| Crystal | Space group | Functional | Principal plasma energy ratio ħω_p,mid/ħω_p,max | Solar absorptance of a flat surface [%] | Visible light transmission (VLT) at 10 nm film thickness [%] | Plasmonic quality factor −ε1/ε2 at 633 nm | 633 nm reflectivity [%] | Reflectance difference between polarizations at 633 nm [points] |
|---|---|---|---|---|---|---|---|---|
| Zr3C2S | P63/mmc | r²SCAN | 1 | 49 | 36 | 0.01 | 50 | 4 |